At the MACE-MPA-0 (machine-learned potential) level, Sc₆RuP₂ (P-62m) shows an elastic modulus C44 of 63.97 GPa, a ν_H of 0.297, an isotropic aggregate V_P of 6.023 km s⁻¹, a polycrystalline transverse sound velocity of 3.236 km s⁻¹ and a Debye temperature derived from elastic moduli of 401.7 K.
According to PET-OMat-S (machine-learned potential), K₂LaReN₄ (I-4) (remark: doubtful: it relaxed to a cell whose proportions differ from the given one's by over 8%) has an elastic modulus C44 of 18.56 GPa, a ν_H of 0.350, an isotropic aggregate V_P of 3.635 km s⁻¹, a polycrystalline transverse sound velocity of 1.746 km s⁻¹ and a Debye temperature derived from elastic moduli of 211.2 K.
According to SevenNet-l3i5 (machine-learned potential), Zr2Co2Au (P4/mbm) has an elastic modulus C44 of 44.29 GPa, a ν_H of 0.376, an isotropic aggregate V_P of 4.471 km s⁻¹, a polycrystalline transverse sound velocity of 1.995 km s⁻¹ and a Debye temperature derived from elastic moduli of 262.9 K.
According to PET-MAD-S 1.6+D3(BJ) (machine-learned potential), Al2BP2As (I-4m2) has an elastic modulus C44 of 72.66 GPa, a ν_H of 0.242, an empirical-model Hv of 9.104 GPa, an isotropic aggregate V_P of 7.530 km s⁻¹, a polycrystalline transverse sound velocity of 4.391 km s⁻¹ and a Debye temperature derived from elastic moduli of 554.9 K.
At the PET-OMat-S (machine-learned potential) level, NiAg8 (I4/mmm) shows an elastic modulus C44 of 38.95 GPa, a ν_H of 0.383, an isotropic aggregate V_P of 3.587 km s⁻¹, a polycrystalline transverse sound velocity of 1.560 km s⁻¹ and a Debye temperature derived from elastic moduli of 204.0 K.
According to LDA, CaMg2CdTe4 (I4/mmm) has an elastic modulus C44 of 25.20 GPa, a frequency of the highest optical mode at Γ in the computed cell of 216.3 1/cm, a ν_H of 0.267, an isotropic aggregate V_P of 4.158 km s⁻¹, a polycrystalline transverse sound velocity of 2.346 km s⁻¹ and a Debye temperature derived from elastic moduli of 259.2 K.
According to EAM (force field), CoPdNi₄ (P3m1) has an elastic modulus C44 of 54.97 GPa, a ν_H of 0.328, an isotropic aggregate V_P of 5.177 km s⁻¹, a polycrystalline transverse sound velocity of 2.621 km s⁻¹ and a Debye temperature derived from elastic moduli of 384.7 K.
At the PET-MAD-S 1.6 (machine-learned potential) level, Ba₆Mg₆In₄GaGe (P-62m) shows an elastic modulus C44 of 23.78 GPa, a frequency of the highest optical mode at Γ in the computed cell of 189.4 1/cm, a mixing energy relative to Ba₃Mg₃In₂Ga and Ba₃Mg₃In₂Ge in the P-62m structure of -1.212 meV atom⁻¹, a ν_H of 0.290, an isotropic aggregate V_P of 3.208 km s⁻¹ and a polycrystalline transverse sound velocity of 1.745 km s⁻¹.
According to PET-OMat-S (machine-learned potential), Sr₂MgS₃ (P-3m1) has an elastic modulus C44 of 36.00 GPa, a ν_H of 0.270, an isotropic aggregate V_P of 5.268 km s⁻¹, a polycrystalline transverse sound velocity of 2.957 km s⁻¹ and a Debye temperature derived from elastic moduli of 338.3 K.
At the GGA-PBEsol level, CaRhSb₂ (P4/nmm) shows an elastic modulus C44 of 32.12 GPa, a ν_H of 0.254, an isotropic aggregate V_P of 3.841 km s⁻¹, a polycrystalline transverse sound velocity of 2.205 km s⁻¹ and a Debye temperature derived from elastic moduli of 256.2 K.
According to PET-OMat-S (machine-learned potential), CoGa₂Al₆ (P-62m) has an elastic modulus C44 of 29.70 GPa, a ν_H of 0.320, an isotropic aggregate V_P of 5.535 km s⁻¹, a polycrystalline transverse sound velocity of 2.848 km s⁻¹ and a Debye temperature derived from elastic moduli of 376.6 K.
At the SevenNet-l3i5 (machine-learned potential) level, LiAlS2 (R3m) shows an elastic modulus C44 of 3.86 GPa and a ν_H of 0.365.